Computed values

According to PBEsol+D3, monoclinic Ag2ZnSiS4 [#7] (uniaxial strain ε = +1% along [001]) has a calculated smallest direct gap of 1.974 eV. When unstrained Ag2ZnSiS4 (monoclinic, Pc) is measured, the band gap is 3.28 eV (direct). According to HSE06+D3(BJ), C6H8Tl2O4 [P-1] has a conduction-band effective mass of 0.81 mₑ. At the MS1 level, tetragonal La2CrCu3P4 [#115] shows a net magnetic moment μ of 0.5 μ_B/atom. At the HSE06 level, monoclinic FeSbSe [#14] shows a calculated band gap of 1.2 eV. According to MACE-MPA-0 (machine-learned potential), tetragonal Fe6InGe [#123] (applied [110]–[001] shear of +1.5%) has an E_strain of 0.963 meV/atom and a shearing stress (τ) of 1.575 GPa. At the r²SCAN level, triclinic Cu2ZnSnS2Se2 [#1] (P1 chemical order, 67% hetero-pairs) shows an a of 5.553 Å, a lattice parameter b of 5.558 Å, a lattice parameter c of 6.787 Å, a theoretical density of 5.172 g/cm³ and an average nearest-neighbour interatomic distance of 2.349 Å. At the CHGNet 0.3.0 (machine-learned potential) level, orthorhombic Au3InSb2 [#63] (uniaxial strain ε = +1% along [100]) shows a volume of 24 Å3/atom. According to r2SCAN+rVV10, GeH2Br2 [C2/m] (on the lattice of GeH2Cl2) has a conduction-band effective mass of 0.39 mₑ. According to N12-SX, monoclinic ordered Cd0.125Hg0.375Mg0.5S0.25Se0.75 [#8] (uniaxial strain ε = +2% along [010]) has a calculated band gap of 1.1 eV. According to r²SCAN, Nb (+1.6% biaxial strain parallel to (110)) has a theoretical density of 8.525 g/cm³, an average nearest-neighbour interatomic distance of 2.826 Å, a d_min(Nb–first shell) of 2.826 Å, a maximum first-shell bond length around niobium of 2.905 Å and a lattice strain Δd/d_0 of the (110) planes of -2.569 %. As measured, unstrained Nb (Im-3m) has a density of 8.578 g/cm³ (single crystal, 300 K). At the r²SCAN level, cubic CaCu3O4 [#223] shows an a of 5.551 Å, a theoretical density of 5.723 g/cm³ and an average nearest-neighbour interatomic distance of 2.018 Å. At the r²SCAN level, tetragonal Li4Cu3 [#139] shows a volume of 14 Å3/atom.